DFT results

CrNbCSi (R3m, rhombohedral) (pressure: 4.5 GPa) was studied in DFT (PBE), where its density of states N(E) averaged over approximately E_F ± 0.2 eV equals 0.890 states/eV per atom, its average Fermi velocity equals 2.682 10⁵ m/s, its electron spin polarization in an energy window around E_F equals -13.58 % and its largest atomic spin magnetic moment equals 0.369 μB.

AuInO2 (R-3m) (-3% uniaxial strain along [11-20], other dimensions held) was studied in SCAN, where its density of states N(E) averaged over approximately E_F ± 0.2 eV equals 0.077 states/eV per atom.

NbW2Si6 (C222) (+1% uniaxial strain along [100]) was studied in DFT-LDA, where its density of states N(E) averaged over approximately E_F ± 0.2 eV equals 0.248 states/eV per atom.

Within DFT-LDA, Th (Fm-3m, cubic) (initial symmetry I4/mmm) is found to have a density of states N(E) averaged over approximately E_F ± 0.2 eV of 1.249 states/eV per atom, an average Fermi velocity of 6.971 10⁵ m/s, a shear modulus (VRH average) of 47.37 GPa, a polycrystalline Young's modulus (Hill) of 113.5 GPa, an elastic stiffness coefficient c11 of 97.85 GPa and an elastic stiffness coefficient c12 of 45.18 GPa. In the lab, it shows a shear modulus of 28 GPa (298 K), a Young's modulus of 74 GPa, a C11 of 75.3 GPa (cubic, single crystal, 300 K) and a C12 of 48.9 GPa (cubic, single crystal, 300 K).